According to r2SCAN+rVV10, CF2 on a Si(100)-(2×1) slab whose dimer atoms each carry one Br (coverage 0.85 per nm², intact) (remark: at best metastable, as a reacted form is lower in r2SCAN+rVV10) has an energy cost of deforming the surface to its adsorbed geometry of 0.00 eV, a distortion energy of the adsorbate, E_dist,ads of 0.00 eV, an interaction energy between the distorted adsorbate and distorted surface of -0.17 eV, a non-local dispersion part of the adsorption energy of -0.10 eV, a ΔZPE of adsorption of 0.02 eV and a highest-frequency harmonic mode of the adsorbate of 1205 cm^-1. At the r2SCAN+rVV10 level, acetic acid adsorbed on hydroxylated monoclinic ZrO2(-111), with 2.3 terminal OH, 2.3 bridging OH and 2.3 H2O per nm² (coverage 0.75 per nm², intact) (remark: at best metastable, as a reacted form is lower in r2SCAN+rVV10) shows an energy cost of deforming the surface to its adsorbed geometry of 0.35 eV, a distortion energy of the adsorbate, E_dist,ads of 0.34 eV, an interaction energy between the distorted adsorbate and distorted surface of -2.15 eV and a non-local dispersion part of the adsorption energy of -0.28 eV.